crystal	system	theory	remark	result
monolayer of MoS2, then modified (S replaced by 2 O: 5.7 per nm²)	recoil ejection of SO2 from the surface, kick along the outward normal to the group SO2 as a whole, which has 2 S-O bonds to the surface and whose S lies 0.71 Å below the highest atom, 1.40 nm² cell at 0 K, one trajectory after a recoil of 1.678 eV, the departing fragment being the kicked atoms with any ligands that hung on them, less any that have broken away	r²SCAN molecular dynamics	may be off, as the trajectory didn't conserve energy well	kinetic energy of the departing fragment along the normal (at 35.04 fs) 0.19 eV; kinetic energy of the departing fragment along the normal (at 248.04 fs) 0.26 eV; kinetic energy of the departing fragment along the normal (at 305.03 fs) 0.25 eV; kinetic energy of the departing fragment along the normal (at 368.03 fs) 0.20 eV; kinetic energy of the departing fragment along the normal (at 437.03 fs) 0.12 eV; kinetic energy of the departing fragment along the normal (at 512.03 fs) 0.12 eV
p(2×2)-reconstructed Si(100) slab (initially adsorbate-free, tilted dimers) with Br added at a surface density of 10.2 nm⁻²	recoil ejection of Br from the surface, kick along the outward normal to the Br atom, which has 1 Br-Si bond to the surface and is outermost, 1.18 nm² cell at 0 K, one trajectory after a recoil of 3.014 eV, the departing fragment being the kicked atoms with any ligands that hung on them, less any that have broken away	r²SCAN molecular dynamics	-	kinetic energy of the departing fragment along the normal (at 375.07 fs) 0.17 eV
F-modified hydroxylated m-HfO2(-111) (2.3 terminal + 2.3 bridging OH/nm², 3.1 OH/nm² replaced by F)	recoil ejection of HfF from the surface, kick along the outward normal to the group HfF as a whole with ligands that it shared with its neighbours, which has 6 Hf-O and 1 F-Hf bonds to the surface and whose Hf lies 2.01 Å below the highest atom, 1.31 nm² cell at 0 K, one trajectory after a recoil of 20.18 eV, the departing fragment being the kicked atoms with any ligands that hung on them, less any that have broken away	r²SCAN molecular dynamics	may be off, as the trajectory didn't conserve energy well	kinetic energy of the departing fragment along the normal (at 11.8 fs) 17.83 eV; kinetic energy of the departing fragment along the normal (at 25.3 fs) 13.66 eV; kinetic energy of the departing fragment along the normal (at 38.8 fs) 10.49 eV; kinetic energy of the departing fragment along the normal (at 56.8 fs) 7.71 eV; kinetic energy of the departing fragment along the normal (at 75.95 fs) 5.14 eV; kinetic energy of the departing fragment along the normal (at 101.45 fs) 3.01 eV
molybdenum (110) (clean starting surface, added hydrogen coverage 4.8 nm⁻²)	recoil ejection of MoH from the surface, kick along the outward normal to the group MoH as a whole with ligands that it shared with its neighbours, which has 10 Mo-Mo, 1 Mo-H and 2 H-Mo bonds to the surface and whose Mo lies 1.10 Å below the highest atom, 0.84 nm² cell at 0 K, one trajectory after a recoil of 7.958 eV, the departing fragment being the kicked atoms with any ligands that hung on them, less any that have broken away	r²SCAN molecular dynamics	-	kinetic energy of the departing fragment along the normal (at 13.99 fs) 6.82 eV; kinetic energy of the departing fragment along the normal (at 27.19 fs) 5.69 eV; kinetic energy of the departing fragment along the normal (at 44.79 fs) 4.31 eV; kinetic energy of the departing fragment along the normal (at 62.39 fs) 3.17 eV; kinetic energy of the departing fragment along the normal (at 84.39 fs) 2.02 eV; kinetic energy of the departing fragment along the normal (at 110.79 fs) 1.19 eV
initially bare W(110), then modified (added O: 4.7 per nm²)	recoil ejection of WO from the surface, kick along the outward normal to the group WO as a whole with ligands that it shared with its neighbours, which has 10 W-W, 1 W-O and 2 O-W bonds to the surface and whose W lies 1.15 Å below the highest atom, 0.85 nm² cell at 0 K, one trajectory after a recoil of 16.07 eV, the departing fragment being the kicked atoms with any ligands that hung on them, less any that have broken away	r²SCAN molecular dynamics	-	kinetic energy of the departing fragment along the normal (at 14.51 fs) 13.73 eV; kinetic energy of the departing fragment along the normal (at 29.15 fs) 11.30 eV; kinetic energy of the departing fragment along the normal (at 44.85 fs) 9.62 eV; kinetic energy of the departing fragment along the normal (at 62.08 fs) 7.29 eV; kinetic energy of the departing fragment along the normal (at 80.08 fs) 5.81 eV; kinetic energy of the departing fragment along the normal (at 104.08 fs) 3.94 eV
rearranged form of amorphous SiO2 with OH, then modified (added HCl: 4.1 per nm²)	recoil ejection of SiCl2 from the surface, kick along the outward normal to the group SiCl2 as a whole, which has 2 Si-O bonds to the surface and whose Si lies 2.29 Å below the highest atom, 1.45 nm² cell at 0 K, one trajectory after a recoil of 24.4 eV, the departing fragment being the kicked atoms with any ligands that hung on them, less any that have broken away	r²SCAN molecular dynamics	a learned potential made the glass	kinetic energy of the departing fragment along the normal (at 7.84 fs) 21.83 eV; kinetic energy of the departing fragment along the normal (at 15.82 fs) 17.70 eV; kinetic energy of the departing fragment along the normal (at 25.54 fs) 13.09 eV; kinetic energy of the departing fragment along the normal (at 35.95 fs) 9.79 eV; kinetic energy of the departing fragment along the normal (at 47.95 fs) 8.33 eV; kinetic energy of the departing fragment along the normal (at 61.45 fs) 5.85 eV
aluminum (111) (clean starting surface, added fluorine coverage 10.9 nm⁻²)	recoil ejection of AlF from the surface, kick along the outward normal to the group AlF as a whole, which has 4 Al-F bonds to the surface and whose Al lies 1.55 Å below the highest atom, 0.83 nm² cell at 0 K, one trajectory after a recoil of 8.323 eV, the departing fragment being the kicked atoms with any ligands that hung on them, less any that have broken away	r²SCAN molecular dynamics	-	kinetic energy of the departing fragment along the normal (at 9.01 fs) 6.57 eV; kinetic energy of the departing fragment along the normal (at 21.26 fs) 3.25 eV; kinetic energy of the departing fragment along the normal (at 36.84 fs) 1.57 eV; kinetic energy of the departing fragment along the normal (at 59.1 fs) 0.88 eV; kinetic energy of the departing fragment along the normal (at 86.66 fs) 0.64 eV; kinetic energy of the departing fragment along the normal (at 119.35 fs) 0.84 eV